Computed values

hydroxylated (-111) surface of monoclinic HfO2, bearing 2.3 terminal and 2.3 bridging OH groups per square nanometre, reaction O-H* + SiH3(NiPr2) → O-SiH3* + HNiPr2 (first ligand exchange), 1.31 nm² supercell | ωB97M-V//r²SCAN+rVV10 (remark: not checked against measurements) | E_ads of the unreacted molecule (negative = bound): -1.07 eV | ΔE_rxn from the separated reactants to the separated products: -0.99 eV | ΔE_rxn from the separated reactants to the separated products, at the most favourable site found: -0.99 eV
SiO2(101) (α-cristobalite, 4.9 single silanols/nm²), reaction Zn-O-H* + ZrCl4 → Zn-O-ZrCl3* + HCl (next cycle's ligand exchange; following O-H* + ZnMe2 → O-ZnMe* + CH4 and then O-ZnMe* + H2O → O-Zn(OH)* + CH4; the grafted Zn is bonded to one O and one OH of the surface), cell area 1.63 nm² | r²SCAN+rVV10 | top of the slab's occupied states referenced to vacuum after the step once any gaseous product has left: -8.00 eV | lowest unoccupied eigenvalue of the final-state slab (E_vac = 0, any gas-phase product removed): -2.94 eV | outward dipole of the supercell after the reaction and removal of any gaseous by-product, minus that of the pre-reaction surface: -0.23 e Å
amorphous Ga-Zn oxide (Ga:Zn = 2:1), O atom (bonded to 3 Ga; 3.35 Å from the defect) at an O vacancy holding one H (charge -1; as H on metal; the missing O was bonded to 2 Ga and 1 Zn; nearest metals Zn at 1.8 Å, Ga at 1.8 Å, Ga at 2.4 Å, Ga at 3.0 Å and Ga at 3.2 Å) | r2SCAN meta-GGA (remark: not checked against measurements; a learned potential made the glass; it may ionize in a larger cell; metals trap two of the electrons; without the cell's charged background, about 0.2 eV higher per unit of positive charge; with the core hole its sign may differ) | O 1s XPS binding energy shift (initial-state approximation) referenced to the mean of all O sites in the defect-free film: 0.10 eV | initial-state O 1s core-level shift (CLS) from the same atom's binding energy in the pristine structure: 0.03 eV
amorphous In-Ga-Zn-O (In:Ga:Zn = 1:4:1), metal atom (of those within 4 Å) whose 1s level changes most at interstitial H (charge +1) | LAK ΔSCF on r²SCAN geometries (remark: not checked against measurements; a learned potential made the glass; without the cell's charged background, about 0.2 eV higher per unit of positive charge; some sites include a lasting rearrangement of the glass) | lowest Zn 2p chemical shift from the mean zinc binding energy in the defect-free film (5 sites where the atom is zinc): -0.30 eV | Zn 2p BE shift vs. the defect-free film's Zn mean (highest of 5 sites occupied by Zn): 1.01 eV
silver adatom on magnesium (0001) | transition-state theory on r²SCAN+rVV10 (remark: this method missed its lab check on barriers; only a scale, as the barrier is under 3 kT) | hop frequency per pathway in the easiest direction at 25 °C: 5e+11 s⁻¹ | hop frequency per pathway in the easiest direction at 100 °C: 6.1e+11 s⁻¹ | hop frequency per pathway in the easiest direction at 250 °C: 7.6e+11 s⁻¹ | hop frequency per pathway in the easiest direction at 400 °C: 8.6e+11 s⁻¹
ZrSiO4 [I41/amd], Al on Si's site next to interstitial H, charge 0, C1 symmetry, local vibrational mode: the highest of 4, mainly a stretch of O-H | PBEsol at r²SCAN's lattice (remark: rough, as the stretch pulls hard on its neighbours) | vibrational frequency in the harmonic approximation: 3110 cm⁻¹
zinc-blende GaP [F-43m], Ru on Ga's site, in its lowest form at each charge | DD-r²SCAN (remark: the spin is unsure; not checked against measurements) | trap level Et − Ev (0/1−): 1.41 eV | dε(0/-1)/dP, referenced to the VBM: 5 meV/GPa | d(EC − ET)/dp, 0/-1 level: -23 meV/GPa
Ir (iridium) [Fm-3m], vacancy-mediated potassium diffusion, substituting for Ir, as a complex with a vacant Ir site | r2SCAN meta-GGA (remark: not checked against measurements) | migration barrier in all three dimensions: 2.53 eV | highest saddle-point energy for solute jumps, relative to the most stable solute–vacancy pair: 0.14 eV | binding energy of the solute–vacancy pair (positive values mean binding): 0.79 eV
a-Ga-Zn-O (cation ratio Ga:Zn = 1:1), O vacancy holding one H (charge 0; as H on metal; the missing O was bonded to 3 Ga; nearest metals Ga at 1.6 Å, Ga at 2.0 Å, Ga at 2.1 Å, Zn at 3.2 Å and Zn at 3.3 Å) | HSE06 on r²SCAN geometries (remark: not checked against measurements; a learned potential made the glass; it may ionize in a larger cell; this form is never the stable one in HSE06) | standard deviation of the complete electron paramagnetic resonance line shape from hyperfine coupling to indium, gallium and hydrogen nuclei: 79.6 mT | second-moment width √M2 of the full In, Ga and H ESR hyperfine envelope omitting the nucleus with the largest share of M2: 42.0 mT | spin-density participation ratio normalised to a cell of about 160 atoms: 0.048
Mn-doped Si (Fd-3m, 3.9×10²⁰ cm⁻³, 0.781 at.% substitutional Mn), without spin-orbit coupling, periodic arrangement of neutral dopant atoms, undoped bulk r2SCAN cell dimensions | LAK on r²SCAN geometries (remark: not checked against measurements) | Ω_cell × rms electron–dopant matrix element Mkk′ for k and k′ 0.58 Å⁻¹ apart at 0.04 eV from the band edge: 22 eV Å³
H-terminated Si(110) (one H per surface Si atom), etch step (*Si)(*SiH)2Si(OH) + HF(g) → (*SiH)2SiF(OH) + *SiH (HF breaking the Si-Si back bond), cell area 1.25 nm² | r²SCAN+rVV10 | Si-F distance at the transition state (a bond that the reaction forms): 2.08 Å | Si-H distance at the transition state (a bond that the reaction forms): 1.99 Å | fluorine–hydrogen separation in the transition state for the bond that breaks: 1.02 Å | scissile Si–Si bond length in the transition-state geometry: 3.00 Å | lower bound on the imaginary frequency of the transition state: 261 cm⁻¹
zinc-blende gallium(III) arsenide, iron interstitial (Fe_i), total spin moment of 4 μB in the +2 charge state and 3 μB in the +1 charge state, with a metastable structure in the +1 charge state | HISS | mass-weighted atomic displacement between the relaxed +2 and +1 charge states: 2.01 amu^½ Å | maximum atomic displacement between charge states +2 and +1: 0.13 Å
hydrolysis of the In–N bond in the InN cluster model InF2(H2O)-NHIn(OH)2(H2O) by H2O in aqueous solution, +3 explicit H2O, pure H2O, hydrolysis | LC-ωPBE-D3(BJ)/SMD//B3LYP-D4 (remark: this method missed its lab check; includes the metal's uptake of water; the metal may hold too few waters; forms with a further bridge, which can be much lower, were left out) | G_rel of the reactant complex (RC) at 25 °C, with the infinitely separated reactants set to zero: -47.1 kJ/mol | free-energy level of the transition state relative to the separated reactants, In-N bond scission with H transfer, 25 °C: 22.6 kJ/mol | relative free energy of the product complex (PC) at 25 °C, with the sum of the isolated reactants set to zero: -54.3 kJ/mol
monoclinic zirconium oxide, ruthenium substitutional on zirconium (RuZr), spin-1/2 center with charge -1 and roughly C1 symmetry | r²SCAN on HSE06 geometries | total oxygen spin population: 0.14 electrons | total ruthenium spin population: 0.85 electrons | total zirconium spin population: 0.01 electrons
monoclinic Hf0.5Zr0.5O2, space group P21/c, doped with beryllium (3.12% of cation sites) and containing 1.56% compensating oxygen vacancies, on a (001) polar-phase template at -2% epitaxial strain, in its own energetically favored orientation, one Zr16Hf15BeO63 quasirandom configuration | r2SCAN meta-GGA (remark: not checked against measurements) | energy relative to the polar o-phase (Pca2_1) film: -47.8 meV per formula unit
rutile stannic oxide [P4_2/mnm], zinc substitutional on tin (ZnSn), spin-polarized, total moment 1 μB at charge state -1 and 0 μB at charge state -2 | DD-r²SCAN | mass-weighted atomic displacement between the relaxed -1 and -2 charge states: 3.30 amu^½ Å | maximum atomic displacement between charge states -1 and -2: 0.17 Å
gas-phase reaction Ru(C2H5)Cp(CO)2 + SiF(OH)(OSiH3)2 → Ru(OSiF(OSiH3)2)Cp(CO)2 + C2H6, second reactant: a molecular model of a silanol beside a fluoride; surface modeled: silica | r²SCAN-D4//ωB97X-D3(BJ) (remark: not checked against measurements) | heat of reaction ΔH at 298 K: -28.1 kJ/mol
H-terminated Ge(111), reaction SiH3CH3(g) + H* → SiH2CH3* + H2(g) (exchange with a surface group; the two bonds swap partners) at a surface Ge atom, 1.25 nm² supercell | transition-state theory on ωB97M-V//r²SCAN+rVV10 (remark: not checked against measurements) | log10 of the reaction rate per free site in s⁻¹ from the gas at 1 Torr and 300 °C: -18.5 | log10 of the reaction rate per free site in s⁻¹ from the gas at 1 Torr and 400 °C: -15.3 | log10 of the reaction rate per free site in s⁻¹ from the gas at 1 Torr and 500 °C: -13.0 | log10(k/s⁻¹) from the adsorbed state at 300 °C: -10.5 | log10(k/s⁻¹) from the adsorbed state at 400 °C: -7.2 | log10(k/s⁻¹) from the adsorbed state at 500 °C: -4.7
HfO2/SiO2 on a (001)-oriented silicon substrate, O atom (bonded to 3 Hf at 2.04 to 2.18 Å; 2.2 Å from the defect's centre; 2.9 Å into the amorphous HfO2 from the SiO2/HfO2 interface nearest the channel's upper face) at an O vacancy (charge +2; 1.1 Å into the amorphous HfO2 from the SiO2/HfO2 interface nearest the channel's upper face) in a stack | HSE06 ΔSCF (remark: atoms' shifts narrowly missed their lab check; one small model of the interface; includes a wider rearrangement of the stack; a final state kept from drawing electrons into an empty level) | O 1s BE shift vs. the same atom without the defect: 0.82 eV
Mo (molybdenum) [Im-3m], brittle cleavage along a (100) sheet of Si solutes occupying Mo lattice sites, Si at the cleaved surface after relaxation, Si areal density 2.52 nm⁻², i.e. 1 per 4 in-plane primitive cells, uncharged cell, interlayer spacing 1.58 Å at the cut | r2SCAN meta-GGA (remark: r2SCAN probably overstates the clean faces' magnetism) | q_Bader(Si): -0.63 e | minimum Si-Mo distance: 2.617 Å | z(Si) − z(topmost host atom): -0.03 Å
a-In-Zn-O (cation ratio In:Zn = 1:5), In atom (bonded to 5 O and 1 H; to 6 O without the defect; 2.21 Å from the defect) at an O vacancy holding one H (charge +1; as H on metal; the missing O was bonded to 2 In and 2 Zn; nearest metals Zn at 1.9 Å, In at 2.2 Å, In at 2.4 Å, Zn at 2.7 Å and Zn at 3.6 Å) | r2SCAN meta-GGA (remark: such values missed their lab check, which had only other elements; a learned potential made the glass) | ¹¹⁵In nuclear quadrupole coupling constant (C_Q): -298 MHz | EFG tensor asymmetry: 0.77
α-Al2O3 [R-3c], Y on Al's site next to Y on Al's site, charge +2, spin 1, about C1 symmetry, nucleus: Y with 9 O at 2.04 to 2.91 Å, part of the defect, 6.14 Å from the atom with the most spin | r²SCAN on HSE06 geometries (remark: the isotropic part lacks core polarization) | A_iso(⁸⁹Y): 2.17 MHz | A_dip(⁸⁹Y) (A∥ = A_iso + 2A_dip): -0.60 MHz
HfZrO4 [Pc], Ta on Hf's site next to a vacancy of Hf, polar orthorhombic phase, Hf and Zr in alternate (001) planes, charge -3, atom: O with 2 Zr at 2.05 to 2.10 Å and 1 Hf at 2.12 Å, 2.3 Å from the defect | HSE06 ΔSCF on r²SCAN geometries (remark: such values missed their lab check) | O 1s XPS chemical shift vs. the equivalent site in the defect-free crystal: -1.26 eV | O 1s core-level binding energy shift relative to the average over O sites in the perfect crystal: -1.03 eV
gaseous methanesulfonic acid (MeSO3H), S atom (bonded to 3 O and C), isolated molecule | CCSD(T) with a fixed core hole on r²SCAN+rVV10 geometries | S 2p3/2 binding energy shift relative to S bonded to 2 H in gas-phase H2S: 4.81 eV
aqueous cleavage of the Si-O bond of SiF-O at a corner of the cube Si8O12, whose other corners bear H (a cluster model of SiO2) by HF, associative pathway, 3 additional explicit waters, etchant concentration 1 mol/L | LC-ωPBE-D3(BJ)/SMD//B3LYP-D4 (remark: this method missed its lab check; the change with temperature is unreliable) | log10 of the pseudo-first-order Eyring rate constant per bond in s⁻¹ at 80 °C and 1 mol/L etchant: 1.5
Si at the [1-10] Σ11 (332) symmetric tilt grain boundary in bcc W, W substitutional site, 0.6 Å off the boundary plane, 1 solute/0.94 nm² | r2SCAN meta-GGA (remark: this method missed its lab check) | impurity segregation energy with respect to the substitutional position in bulk W (negative = attractive): -1.36 eV
oxidation by aqueous HOCl of the Si–Si bond in silicon modeled as a Si(SiH3)(OH)2–SiH3 cluster, 3 extra explicit waters, c(etchant) = 1 mol/L, oxidation in one step | LC-ωPBE-D3(BJ)/SMD//B3LYP-D4 (remark: this method missed its lab check; the change with temperature is unreliable; only the oxidant's O transfer was searched, and its Cl transfer may be much faster) | log10 of the pseudo-first-order Eyring rate constant per bond in s⁻¹ at 80 °C and 1 mol/L etchant: -0.1
anatase TiO2(001) ALD starting surface with 4.7 terminal hydroxyls (OH) per nm², reaction OH* + NH3 → NH2* + H2O (surface group's replacement), 1.28 nm² supercell | ωB97M-V//r²SCAN+rVV10 (remark: not checked against measurements) | E_ads of the unreacted molecule (negative = bound): -0.84 eV | ΔE_rxn from the separated reactants to the separated products: 0.74 eV | energy of the adsorbed products relative to the separated reactants, before desorption: 0.13 eV | desorption energy of the volatile product: 0.61 eV
aqueous etch step in which water, assisted by H3PO4, cleaves the Si-Si bond of the Si cluster model Si(SiH3)3-SiH3, associative pathway, 3 additional explicit waters, etchant concentration 1 mol/L | ωB97M-V/SMD//B3LYP-D4 (remark: this method missed its lab check) | G_rel of the reactant complex (RC) at 25 °C, with the infinitely separated reactants set to zero: 25.0 kJ/mol | Gibbs free energy at 25 °C of adduct intermediate Int1 referenced to the infinitely separated reactants: 156.8 kJ/mol | ΔG(TS2, Si–Si cleavage) vs. separated reactants at 25 °C: 173.4 kJ/mol | relative Gibbs energy ΔG of INT2 (bond cleaved, incoming group bound to the central atom, 25 °C, separated reactants as zero): 162.1 kJ/mol | relative free energy of the product complex (PC) at 25 °C, with the sum of the isolated reactants set to zero: -9.9 kJ/mol
GaN(10-10) with one NH2 adsorbed at each top-layer Ga site and one H at each top-layer N site, surface N atom (bonded to 3 Ga, and to Ga of the adsorbate; 1.7 Å below the adsorbate-free surface's top heavy atom) beside the adsorbed product of the step N-GaMe2* + NH3 → N-GaMe(NH2)* + CH4 (earlier: GaMe3 binds at N-H and loses Me as CH4), θ = 1.01 nm⁻² | r²SCAN ΔSCF on r²SCAN+rVV10 geometries (remark: its lab check passed, but had no case like this; the product may have lower forms) | N 1s binding energy (referenced to the vacuum level of the adsorbate-free surface, calibrated to one measured line): 401.12 eV | N 1s BE shift from the substrate signal: 0.05 eV | N 1s CLS in the initial-state approximation, relative to the substrate peak: -0.05 eV | relaxation contribution to the N 1s chemical shift with respect to the substrate peak: 0.10 eV
Ga2O3 (amorphous), Ga atom (bonded to 4 O; 3.83 Å from the defect) at interstitial H (charge +1; as a hydroxyl; nearest metals Ga at 2.4 Å, Ga at 2.7 Å, Ga at 3.1 Å, Ga at 3.3 Å and Ga at 3.3 Å) | r2SCAN meta-GGA (remark: not checked against measurements; a learned potential made the glass; without the cell's charged background, about 0.2 eV higher per unit of positive charge; with the core hole its sign may differ) | Ga 1s XPS binding energy shift (initial-state approximation) referenced to the mean of all Ga sites in the defect-free film: -0.59 eV | initial-state Ga 1s core-level shift (CLS) from the same atom's binding energy in the pristine structure: 0.01 eV
attack by H2O2, with retention of its O–O bond, that ruptures the Sn–O bond of a Sn(OH)3-OSn(OH)3 cluster representing SnO2 in aqueous medium, alternative path (not the lowest found) with the incoming ligand adding to the metal first, 3 extra explicit waters, 1 M etchant | ωB97M-V/C-PCM//B3LYP-D4 (remark: this method missed its lab check; rough, as a constrained structure stands in for a saddle; the metal has fewer neighbors than in many solids, so may react far more easily than its film; the metal may hold too few waters; ωB97M-V's barriers on metals are below measured ones; forms with a further bridge, which can be much lower, were left out) | maximum Gibbs energy rise from the reactants or any minimum to a later transition state at 25 °C: 47.6 kJ/mol